Compound  Case  Method  Remark  Result
hydrogenated amorphous SiCN with 39 atomic percent hydrogen (simulated as Si36N22C28H54)  reaction Si-CH3 + H2O → Si-OH + CH4 of one molecule with one Si-CH3 bond, one bond chosen for a low TS, 1.86 Å long, coordination 3 N + 1 C at the attacked Si and 3 H + 1 Si at the leaving C, angles to the bond at that C 109°, 112°, 113°  transition-state theory on r2SCAN+rVV10  not checked against measurements; the glass is a bond-switching model; no tunnelling or back reaction  base-10 logarithm of the ZPE-inclusive rate prefactor in s⁻¹ at 900 °C 10.7
hydrogenated amorphous SiCN with 21 atomic percent hydrogen (simulated as Si46N32C26H28)  reaction Si-H + HF → Si-F + H2 of one molecule with one Si-H bond, scissile bond 1.47 Å, one site picked for a low-lying TS, Si reaction center bound to 1 H, 2 N and 1 C, departing H bound to 1 Si  transition-state theory on r2SCAN+rVV10  not checked against measurements; the glass is a bond-switching model; other bonds change too; the highest of 3 saddles; the H passes by way of another atom; a higher saddle may lie on the way; no tunnelling or back reaction  base-10 logarithm of the ZPE-inclusive rate prefactor in s⁻¹ at 25 °C 13.8; base-10 logarithm of the ZPE-inclusive rate prefactor in s⁻¹ at 400 °C 13.1; base-10 logarithm of the ZPE-inclusive rate prefactor in s⁻¹ at 900 °C 12.9
H-containing amorphous SiBCN (8 at.% H, simulated as Si28B24N54C8H10)  reaction B-C + NH3 → B-NH2 + H-C of one molecule with one B-C bond, attack at B bearing 1 N and 2 C, at one 1.72 Å bond selected for a low-energy TS, leaving C attached to 4 B with its other bonds at 87°, 109° and 119° to this one  transition-state theory on r2SCAN+rVV10  not checked against measurements; the glass is a bond-switching model; no tunnelling or back reaction  base-10 logarithm of the ZPE-inclusive rate prefactor in s⁻¹ at 25 °C 14.9; base-10 logarithm of the ZPE-inclusive rate prefactor in s⁻¹ at 400 °C 13.9; base-10 logarithm of the ZPE-inclusive rate prefactor in s⁻¹ at 900 °C 13.7
non-crystalline SiOₓ of composition x = 1.5 (Si44O66 cell)  reaction Si-Si + HF → Si-F + H-Si of one molecule with one Si-Si bond, breaking one 2.33 Å bond picked to give a low-energy transition state, where the target Si bonds to 2 O and 2 Si and the outgoing Si to 2 O and 2 Si, making angles of 101°, 111° and 122° with the bond being broken  transition-state theory on r2SCAN+rVV10  not checked against measurements; the glass is a bond-switching model; the highest of 2 saddles; no tunnelling or back reaction  base-10 logarithm of the ZPE-inclusive rate prefactor in s⁻¹ at 25 °C 14.3; log10 of the first-order rate constant in s⁻¹ at 400 °C for a molecule adjacent to the bond 5.8; common logarithm of the rate per bond in s⁻¹ at sorption equilibrium with 1 bar of gas at 400 °C 2.3; base-10 logarithm of the ZPE-inclusive rate prefactor in s⁻¹ at 400 °C 13.1; log10 of the first-order rate constant in s⁻¹ at 900 °C for a molecule adjacent to the bond 8.5; common logarithm of the rate per bond in s⁻¹ at sorption equilibrium with 1 bar of gas at 900 °C 4.0